Simulation summary

Within r2SCAN with HSE06 band edges, Ga on In's site in InAl3As4 (space group P-43m) (an ordered alloy, with the pure elements as reservoirs) (remark: not checked against measurements) is found to have a midgap formation energy of -0.18 eV and a favoured charge state with the Fermi energy at the middle of the band gap of 0.00 e.
Within rev-vdW-DF2 with HSE06 band edges, In on Ta's site in Aurivillius-phase SrBi2Ta2O9 (space group Cmc21) (with the pure elements as reservoirs) (remark: not checked against measurements) is found to have a midgap formation energy of 6.74 eV and a favoured charge state with the Fermi energy at the middle of the band gap of -2 e.